Calculated properties

Calculations on 4H-silicon carbide (space group P6_3mc, no. 186) with G0W0 from r²SCAN yield a G₀W₀ valence-band complexity factor of 2.0, a minimum directional hole effective mass (G₀W₀) of 1.24 m_e, a G0W0 hole effective mass along the heaviest direction of 1.25 m_e, an assured hole complexity factor (G0W0) of 2.0 and an assured hole DOS mass m_dh from single-shot GW of 2.00 m_e.

Calculations on Sr3PbSeS3 (space group P4/mmm, no. 123) with G0W0 from r²SCAN yield a G₀W₀ valence-band complexity factor of 9.5, a minimum directional hole effective mass (G₀W₀) of 0.11 m_e, an assured hole complexity factor (G0W0) of 9.5 and an assured hole DOS mass m_dh from single-shot GW of 0.76 m_e.

Calculations on HgCd2SeS2 (space group Cmc2_1, no. 36) with G0W0 from r²SCAN yield a G₀W₀ valence-band complexity factor of 1.0, a minimum directional hole effective mass (G₀W₀) of 0.87 m_e, a G0W0 hole effective mass along the heaviest direction of 1.21 m_e, an assured hole complexity factor (G0W0) of 1.0 and an assured hole DOS mass m_dh from single-shot GW of 1.03 m_e.

With G0W0 from r²SCAN, we obtain for alpha-alumina a G₀W₀ valence-band complexity factor of 1.4, a minimum directional hole effective mass (G₀W₀) of 2.15 m_e, a G0W0 hole effective mass along the heaviest direction of 4.99 m_e, an assured hole complexity factor (G0W0) of 1.4 and an assured hole DOS mass m_dh from single-shot GW of 3.65 m_e.

With G0W0 from r²SCAN, we obtain for Ra4ZrTi2SnO12 (space group R3m, no. 160) a G₀W₀ valence-band complexity factor of 1.3, an assured hole complexity factor (G0W0) of 1.3 and an assured hole DOS mass m_dh from single-shot GW of 1.33 m_e.

Calculations on Ba2HfO4 (space group I4/mmm, no. 139) with G0W0 from r²SCAN yield a G₀W₀ valence-band complexity factor of 4.3, a minimum directional hole effective mass (G₀W₀) of 0.88 m_e, a G0W0 hole effective mass along the heaviest direction of 2.70 m_e, an assured hole complexity factor (G0W0) of 4.3 and an assured hole DOS mass m_dh from single-shot GW of 4.19 m_e.

Calculations on ilmenite-type zinc metagermanate with G0W0 from r²SCAN yield a G₀W₀ valence-band complexity factor of 5.9, a minimum directional hole effective mass (G₀W₀) of 1.96 m_e, a G0W0 hole effective mass along the heaviest direction of 3.37 m_e, an assured hole complexity factor (G0W0) of 5.9 and an assured hole DOS mass m_dh from single-shot GW of 8.84 m_e.

Calculations on RaZrO3 (space group Pm-3m) with G0W0 from r²SCAN yield a G₀W₀ valence-band complexity factor of 5.6, a minimum directional hole effective mass (G₀W₀) of 2.22 m_e, a G0W0 hole effective mass along the heaviest direction of 2.22 m_e, an assured hole complexity factor (G0W0) of 2.9 and an assured hole DOS mass m_dh from single-shot GW of 3.95 m_e.

Calculations on zinc silicate (space group I-42d, no. 122) with G0W0 from r²SCAN yield a G₀W₀ valence-band complexity factor of 5.9, a minimum directional hole effective mass (G₀W₀) of 3.73 m_e, a G0W0 hole effective mass along the heaviest direction of 7.85 m_e, an assured hole complexity factor (G0W0) of 5.9 and an assured hole DOS mass m_dh from single-shot GW of 12.90 m_e.

Calculations on ZrSnSi2Se6 (space group C2, no. 5) with G0W0 from r²SCAN yield a G₀W₀ valence-band complexity factor of 3.9, a minimum directional hole effective mass (G₀W₀) of 0.56 m_e, a G0W0 hole effective mass along the heaviest direction of 1.42 m_e, an assured hole complexity factor (G0W0) of 3.9 and an assured hole DOS mass m_dh from single-shot GW of 1.95 m_e.